compound & system & theory & remark & impurity segregation energy with respect to the substitutional position in bulk Mo (negative = attractive) [eV] \\
\hline
Sb at the Σ13 symmetric tilt grain boundary of bcc Mo with boundary plane (431) and tilt axis [$\bar{1}$11] & solute swapped for a Mo atom 3.5 Å from the plane of the boundary, one per 1.01 nm² of boundary area & r²SCAN & this method missed its lab check & 0.08 \\